Simulation summary

At the r2SCAN+rVV10 level, the band of the O-H stretch of OH bonded to Si (one mode per cell) at the reacting site after the step O-H* + O-HfI3* → (O)2HfI2* + HI (earlier: HfI4 binds at O-H and loses I as HI) on SiO2 (amorphous, surface OH: 4.1 nm⁻²) (1.5 nm² surface cell) (remark: one small patch, and a learned potential made the glass; the product may have lower forms) shows a ⟨d⟩ of the stretching bonds of 0.962 Å and a longitudinal interatomic force constant (Cartesian IFC) of the bond of 49.6 eV/Å².